Simulation summary

Q: What does DFT (r2SCAN) give for an O atom (bonded to 2 In and 2 Zn; 2.74 Å from the defect) at an O vacancy holding one H (charge +1; as H on metal; the missing O was bonded to 3 In and 1 Zn; nearest metals Zn at 2.0 Å, In at 2.3 Å, In at 2.4 Å, In at 2.8 Å and In at 2.8 Å) in amorphous 5:1:6 indium-gallium-zinc oxide (remark: such values missed their lab check; a learned potential made the glass)?
A: The quadrupole coupling C_Q of ¹⁷O is 2.32 MHz and the field-gradient asymmetry η is 0.42.

Task: estimate the LAK on r²SCAN geometries result for an O atom (bonded to 1 In and 2 Ga; 2.67 Å from the defect) at an O vacancy holding one H (charge +1; as H on metal; the missing O was bonded to 3 In and 1 Ga; nearest metals In at 2.0 Å, In at 2.1 Å, Ga at 2.1 Å, In at 2.7 Å and Ga at 3.7 Å) in amorphous indium gallium oxide with an atomic In:Ga ratio of 3:1 (remark: such values missed their lab check; a learned potential made the glass).
Answer: quadrupole coupling C_Q of ¹⁷O 5.00 MHz

Q: What does HSE06 on r²SCAN geometries give for an O atom (bonded to 2 In and 2 Zn at 2.01 to 2.20 Å) in amorphous 10:1:1 indium-gallium-zinc oxide (defect-free, quenched sample 6) (remark: such values missed their lab check; a learned potential made the glass; the sign means little, as η is near 1)?
A: The quadrupole coupling C_Q of ¹⁷O is -2.70 MHz.

Task: estimate the HSE06 on r²SCAN geometries result for an O atom (bonded to 3 In; 3.14 Å from the defect) at interstitial H (charge +1; as a hydroxyl; nearest metals In at 2.6 Å, In at 2.8 Å, In at 2.9 Å, In at 2.9 Å and In at 3.1 Å) in amorphous indium zinc oxide with an atomic In:Zn ratio of 5:1 (remark: such values missed their lab check; a learned potential made the glass; the sign means little, as η is near 1).
Answer: quadrupole coupling C_Q of ¹⁷O 5.11 MHz

Task: estimate the LAK on r²SCAN geometries result for an O atom (bonded to 4 In; 3.91 Å from the defect) at interstitial H (charge -1; as a hydroxyl; nearest metals Ga at 2.4 Å, In at 2.5 Å, In at 2.8 Å, In at 3.0 Å and In at 3.6 Å) in amorphous 3:2:1 indium-gallium-zinc oxide (remark: such values missed their lab check; a learned potential made the glass; it may ionize in a larger cell; metals trap two of the electrons, and in HSE06 such forms are almost never as stable as charge +1).
Answer: quadrupole coupling C_Q of ¹⁷O -1.42 MHz

Task: estimate the DFT (r2SCAN) result for an O atom (bonded to 1 In and 3 Zn; 3.89 Å from the defect) at interstitial H (charge -1; as a hydroxyl; nearest metals Zn at 2.0 Å, Zn at 2.3 Å, Zn at 2.5 Å, Zn at 2.5 Å and Zn at 2.8 Å) in amorphous In-Zn oxide (In:Zn = 1:5) (remark: such values missed their lab check; a learned potential made the glass; it may ionize in a larger cell; metals trap two of the electrons, and in HSE06 such forms are almost never as stable as charge +1).
Answer: quadrupole coupling C_Q of ¹⁷O -2.36 MHz and field-gradient asymmetry η 0.55

Q: What does HSE06 on r²SCAN geometries give for an O atom (bonded to 4 Zn; 2.83 Å from the defect) at an O vacancy holding two H (charge 0; as two H on metals; the missing O was bonded to 2 In and 2 Zn; nearest metals Zn at 1.9 Å, In at 2.4 Å, Zn at 2.6 Å, In at 2.8 Å and Zn at 3.0 Å) in amorphous In-Zn oxide (In:Zn = 1:2) (remark: such values missed their lab check; a learned potential made the glass)?
A: The quadrupole coupling C_Q of ¹⁷O is -3.98 MHz.

Q: What does DFT (r2SCAN) give for an O atom (bonded to 1 Ga and 2 Zn; 3.26 Å from the defect) at an O vacancy holding one H (charge +1; as H on metal; the missing O was bonded to 3 Ga; nearest metals Ga at 1.6 Å, Ga at 2.7 Å, Ga at 3.2 Å, Ga at 3.4 Å and Zn at 3.4 Å) in amorphous gallium zinc oxide with an atomic Ga:Zn ratio of 2:1 (remark: such values missed their lab check; a learned potential made the glass)?
A: The quadrupole coupling C_Q of ¹⁷O is 4.38 MHz and the field-gradient asymmetry η is 0.70.